First-principles data

1. adsorbate-free Cu(111) against model SiOCH (methylated a-SiO2, 2.8 Si-bound CH3 and 1.4 OH per square nanometre), initial uptake of RuO4 after the inhibitor CF3COOH (100 Pa; a full layer wherever it stays), P_prec = 10 Pa: transition-state theory on rev-vdW-DF2//r2SCAN+rVV10 (no better than guessing on published processes) (remark: this method missed its lab check on sticking probabilities; first steps on ideal surfaces, not a film's selectivity; one patch of a glass that a learned potential made; the slab may have a lower form; this approach missed its lab check on selectivity; uptake on Cu(111) may be too low; uptake on SiOCH may be too low) log10 of the uptake rate ratio of Cu(111) to SiOCH at 350 °C 10.6